| Formula | Symmetry | Theory | Calculated width of the largest electronic gap close to E_F [eV] | Calculated energy gap between occupied and unoccupied states [eV] |
|---|---|---|---|---|
| yttrium scandium aluminum nitride (Y2Sc3AlN6) | C2 | mBEEF | 0.919 | 0.919 |